Computed values

LDA predicts that Pb4TeS3 (space group Pm-3m) (remark: doubtful: the cell and its end members may not have kept one structure) has a mixing energy relative to PbTe and PbS in the Fm3̄m structure of 73.94 meV atom⁻¹.
PET-OMAD-S (machine-learned potential) gives ZnCd3Se4 (space group Cm) a vt (polycrystal) of 1.718 km s⁻¹ and a Debye temperature from elastic constants of 192.8 K.